Calculated properties

We ran HSE06-D3(BJ)//r2SCAN+rVV10 with a ωB97M-V cluster correction on the etch step (*Si)(*SiH)2SiH + HBr(g) → (*Si)(*SiH)2SiBr + H2(g) (HBr replacing H) on Si(110), with one H on each top Si atom (1.25 nm² cell) (remark: r2SCAN+rVV10 missed its lab check on barriers; includes a rearrangement after desorption) and found that its overall barrier (largest rise from any state to a later one, desorption included) is 1.38 eV.

When the etch step (*O)Si(OH)3 + H3PO4(g) → *OH + Si(OH)3(OPO(OH)2)(g) (H3PO4 breaking the last Si-O back bond; once the site has reacted with 2 H2O) on α-cristobalite SiO2(101) slab terminated by 4.9 single Si–OH groups per nm² of surface (A_cell = 1.63 nm²) is calculated with HSE06-D3(BJ)//r2SCAN+rVV10 (remark: r2SCAN+rVV10 missed its lab check on barriers; a better way to the gas may need less), the overall barrier (largest rise from any state to a later one, desorption included) is 1.97 eV.

When the etch step *MoF3 + *F → MoF4(g) (the Mo is an adatom, and takes F from the terrace) on Mo(110) with 3.6×10¹⁴ cm⁻² F adsorbed on the terrace (1.12 nm² slab cell) is calculated with rev-vdW-DF2//r2SCAN+rVV10 (remark: not checked against measurements; the open-shell product is less sure), the overall barrier (largest rise from any state to a later one, desorption included) is 4.16 eV.